With HSE06, we obtain for CsNbO3 in Pm-3m a computed band gap E_g of 2.48 eV.

With HSE06, we obtain for ZnThAs2 in #156 a net magnetic moment μ of 0.00 μB/atom.

Calculations on NiK2Se2 in #71 with r2SCAN yield an electronic contribution to the dielectric constant from r2SCAN of 5.73.

With PBEsol, we obtain for Ir3Tc in #194 a phonon-limited temperature coefficient of resistivity α (300 K) of 0.37 % per K.

With linear response in PBEsol, we obtain for La4Th in R-3m a dimensionless e-ph coupling constant of 1.87.

Calculations on Ru2LaSi2 in #139 with PBEsol yield an electron-phonon-coupling-weighted log-average phonon energy of 19.1 meV and a twice the first moment of the Eliashberg function α²F(ω) of 159 meV².

Calculations on AgGe2P3 in Cc with r²SCAN+rVV10 yield a net magnetic moment μ of 0.00 μB/atom.

With r²SCAN+rVV10, we obtain for CsAuI2 in Pnma a volume per atom of 43.2 Å³/atom.